A complex of carbon at a substitutional site and tin at a substitutional site in Si (charge state 0, C_3v symmetry) was studied in RPBE at r2SCAN's lattice, where its C–Si separation averaged over 3 neighbours of the defect's carbon atom (64-site supercell, single-k-point sampling) equals 1.988 Å.